Computed values

## GeN4Si2 (Imma), neutral germanium vacancy, 28-atom supercell, elemental reference states
PET-OMat-S+D3(BJ) (machine-learned potential) results
defect formation energy: 6.85 eV

## ordered Sn0.375Si0.125Ge0.5 (Cm), neutral tin-on-silicon antisite defect, 32-atom supercell, elemental reference states
PET-OMat-S (machine-learned potential) results
defect formation energy: 0.01 eV

## ScTaC2 (R-3m), neutral Ta vacancy, 28-atom cell, from the pure elements
optB88-vdW results
remark: doubtful: it includes the strain energy of another functional's geometry
defect formation energy: 9.02 eV

## Ge11Si (P3m1), neutral Ge vacancy (site 5 of 11), 48-atom cell, Si-rich
DFT (PBE) results
remark: doubtful
defect formation energy: 2.11 eV

## ordered W0.5Mo0.5Se2 (P-6m2), neutral tungsten-on-selenium antisite defect (next to 3 Mo), 24-atom supercell, elemental reference states
DFT (PBEsol) results
remark: doubtful: it includes the strain energy of another functional's geometry
defect formation energy: 5.98 eV

## ordered KBr0.5Cl0.5 (P4/mmm), neutral chlorine vacancy, 32-atom supercell, elemental reference states
DFT (PBEsol) results
defect formation energy: 4.40 eV

## cubic BAs (F-43m), neutral As vacancy, 32-atom cell, As-rich
DFT-LDA results
remark: doubtful: it includes the strain energy of another functional's geometry
defect formation energy: 5.97 eV

## N2WZr (P3), neutral tungsten vacancy (site 3 of 3), 36-atom supercell, elemental reference states
LAK results
remark: doubtful: it includes the strain energy of another functional's geometry
defect formation energy: 3.10 eV

## orthorhombic antimony selenide, neutral antimony vacancy (6-fold site), Sb-rich limit, 40-atom supercell
PET-OMat-S+D3(BJ) (machine-learned potential) results
defect formation energy: 2.11 eV

## B20 NiSi (P213), neutral Ni vacancy, 32-atom cell, Ni-rich
DFT (PBEsol) results
defect formation energy: 1.20 eV

## Ag3Zn (Pm-3m), neutral zinc vacancy, Ag-rich limit, 32-atom supercell
revPBE+D3(BJ) results
remark: doubtful: it includes the strain energy of another functional's geometry
defect formation energy: 1.40 eV

## Cd5Hg2SeTe6 (Imm2), neutral cadmium-on-mercury antisite defect, 28-atom supercell, elemental reference states
DFT (PBE) results
defect formation energy: -0.61 eV

## PbSe2Sn (R-3m), neutral lead-on-tin antisite defect, 28-atom supercell, elemental reference states
DFT (PBEsol) results
defect formation energy: -0.18 eV

## monoclinic hafnium oxide, neutral oxygen self-interstitial, O-rich limit, 24-atom supercell
DFT (PBEsol) results
defect formation energy: 1.50 eV

## ordered MoSe1.5Te0.5 (P3m1), neutral tellurium self-interstitial, 24-atom supercell, elemental reference states
PET-OMat-S+D3(BJ) (machine-learned potential) results
remark: doubtful: the cells may differ in a second way, such as a distortion that only some of them made, so their differences needn't come from the stated change
defect formation energy: 4.20 eV

## 3R graphite (carbon), neutral interstitial lithium, -0.75% biaxial (0001) strain, 32-atom supercell, elemental reference states
MACE-MPA-0 (machine-learned potential) results
remark: doubtful: it includes the strain energy of another functional's geometry
defect formation energy: 0.16 eV